Relaxed structures from a DFT study of a free-standing 1.83 nm thick (112) film of Al3Ti (I4/mmm); D022 structure, 8 atomic layers

They can include metastable forms, forms that only their symmetry keeps from distorting, and reference structures, such as a clean host or a free molecule. Many lattices were held, and may come from another functional.

A film (24 Al and 8 Ti atoms), relaxed in PBEsol:
32
Lattice="5.0601 0 0 0 5.4055 0 0 0 31" pbc="T T F"
Al 4.967 0 7.4
Al 2.534 1.392 7.51
Al 2.534 4.013 7.51
Ti 0.049 2.703 7.601
Ti 1.46 0 9.747
Al 4.005 1.356 9.782
Al 1.494 2.703 9.83
Al 4.005 4.05 9.782
Al 2.9 0 12.063
Al 0.376 1.353 12.077
Ti 2.912 2.703 12.098
Al 0.376 4.053 12.077
Ti 4.344 0 14.345
Al 1.816 1.352 14.36
Al 4.348 2.703 14.37
Al 1.816 4.053 14.36
Al 0.727 0 16.63
Al 3.259 1.35 16.64
Al 3.259 4.055 16.64
Ti 0.731 2.703 16.655
Ti 2.163 0 18.902
Al 4.699 1.35 18.923
Al 2.175 2.703 18.937
Al 4.699 4.056 18.923
Al 3.581 0 21.17
Al 1.07 1.347 21.218
Al 1.07 4.059 21.218
Ti 3.615 2.703 21.253
Ti 5.026 0 23.399
Al 2.541 1.31 23.49
Al 2.541 4.095 23.49
Al 0.108 2.703 23.6

A film (24 Al and 8 Ti atoms), relaxed in r2SCAN:
32
Lattice="5.0601 0 0 0 5.4055 0 0 0 31" pbc="T T F"
Al 4.938 0 7.402
Al 2.528 1.395 7.509
Al 2.528 4.011 7.509
Ti 0.041 2.703 7.586
Ti 1.451 0 9.739
Al 3.997 1.357 9.78
Al 1.489 2.703 9.823
Al 3.997 4.049 9.78
Al 2.901 0 12.058
Al 0.376 1.353 12.073
Ti 2.911 2.703 12.095
Al 0.376 4.053 12.073
Ti 4.344 0 14.343
Al 1.816 1.352 14.36
Al 4.349 2.703 14.369
Al 1.816 4.053 14.36
Al 0.726 0 16.631
Al 3.259 1.35 16.64
Al 3.259 4.055 16.64
Ti 0.731 2.703 16.657
Ti 2.164 0 18.905
Al 4.699 1.35 18.927
Al 2.174 2.703 18.942
Al 4.699 4.056 18.927
Al 3.586 0 21.177
Al 1.078 1.346 21.22
Al 1.078 4.06 21.22
Ti 3.624 2.703 21.261
Ti 5.034 0 23.414
Al 2.547 1.308 23.491
Al 2.547 4.098 23.491
Al 0.137 2.703 23.598

A film (24 Al and 8 Ti atoms, net moment 1.3 μB), relaxed in r2SCAN:
32
Lattice="5.0601 0 0 0 5.4055 0 0 0 31" pbc="T T F"
Al 4.929 0 7.409
Al 2.529 1.394 7.509
Al 2.529 4.012 7.509
Ti 0.041 2.703 7.577
Ti 1.452 0 9.738
Al 3.997 1.357 9.781
Al 1.486 2.703 9.825
Al 3.997 4.048 9.781
Al 2.899 0 12.059
Al 0.375 1.353 12.072
Ti 2.91 2.703 12.096
Al 0.375 4.052 12.072
Ti 4.344 0 14.343
Al 1.816 1.353 14.359
Al 4.348 2.703 14.369
Al 1.816 4.053 14.359
Al 0.727 0 16.631
Al 3.259 1.35 16.641
Al 3.259 4.055 16.641
Ti 0.731 2.703 16.657
Ti 2.165 0 18.904
Al 4.7 1.35 18.928
Al 2.176 2.703 18.941
Al 4.7 4.056 18.928
Al 3.589 0 21.175
Al 1.078 1.346 21.219
Al 1.078 4.06 21.219
Ti 3.623 2.703 21.262
Ti 5.034 0 23.423
Al 2.546 1.309 23.491
Al 2.546 4.096 23.491
Al 0.146 2.703 23.591
